Crystal & Case & Theory & Remark & Result \\
\hline
clean, distorted cubic TaN(100) surface & surface Ta atom (bonded to 5 N, and to C of the adsorbate; 2.6 Å below the adsorbate-free surface's top heavy atom) beside reacted CF2 (split into C (on N and Ta) and 2 × F (on Ta)), adsorbed at a surface density of 0.65 × 10¹⁴ per cm² & PBEsol ΔSCF on r2SCAN+rVV10 geometries & its lab check passed, but had no case like this; the thin slab distorts; the surface is metastable, as it has a lower form; the slab is probably too thin, so it may be 0.4 eV off; other products may be lower & Ta 4f7/2 core-level shift with respect to the substrate line -0.63 eV \\
amorphous Ta$_2$O$_5$ with 4.7 OH groups/nm² & Ta atom (in C8H19N2Ta; bonded to 2 N, and to 2 O of the surface) of the adsorbed product of the step O-H* + O-Ta(NtBu)(NEt2)2* → (O)2Ta(NtBu)(NEt2)* + HNEt2 (earlier: Ta(NtBu)(NEt2)3 binds at O-H and loses NEt2 as HNEt2), adsorbed at a surface density of 0.79 × 10¹⁴ per cm² & HSE06 ΔSCF on r2SCAN+rVV10 geometries & not checked against measurements; one small patch, and a learned potential made the glass; the surface is metastable, as it has a lower form; the product may have lower forms; less sure for a transition metal in a compound & core-level Ta 4f7/2 binding-energy shift (relative to Ta bonded to 4 N in gaseous Ta(NtBu)(NEt2)3) 0.16 eV \\
TiN(111), with a full layer of O in the places of the next N, and H on one O in three & Ta atom (bonded to H and 5 Cl) of intact adsorbed TaCl5, coverage 1.08 per nm² & PBEsol ΔSCF on r2SCAN+rVV10 geometries & not checked against measurements; an idealized termination; a bond of the surface opens; less sure for a transition metal in a compound & shift in Ta 4f7/2 core ionisation energy (binding energy plus adsorbate-free surface work function) relative to tantalum attached to 5 Cl in TaCl$_5$ gas -4.78 eV \\
bare TiO$_2$ anatase (101) surface & Ta atom (in C8H24N4Ta; bonded to 4 N, and to 3 O of the surface) of the adsorbed product of the step Ta(NMe2)5 → Ta(NMe2)4* + NMe2*, adsorbed at a surface density of 0.86 × 10¹⁴ per cm² & HSE06 ΔSCF on r2SCAN+rVV10 geometries & not checked against measurements; the product may have lower forms; less sure for a transition metal in a compound & Ta 4f7/2 core-level binding-energy shift relative to Ta with 5 N neighbours in gaseous PDMAT 2.27 eV \\